Simulation summary

crystal; symmetry; functional; remark; result
orthorhombic BaVO3; Cmmm; PET-OMAD-S (machine-learned potential); -; "shear modulus (VRH average) 110.2 GPa; E_Hill 276.4 GPa; Poisson's ratio νH in the Hill approximation 0.254; polycrystalline longitudinal sound velocity 7.107 km/s; transverse acoustic velocity vT in polycrystalline form 4.082 km/s; Debye temperature from elastic constants 591.8 K"
tetragonal Mg3PtAg2; P4/mmm; PBEsol; without LO-TO splitting; highest-frequency Γ mode without LO–TO splitting 302 cm^-1